DFT results

DFT (PBEsol) gives CdMgSSe in P3m1, No. 156 (under biaxial strain of +1.5% in the (0001) plane, other dimensions fixed) an E(ε) − E(0) of 4.128 meV per atom and a mean biaxial stress (tension positive) of 1.755 GPa.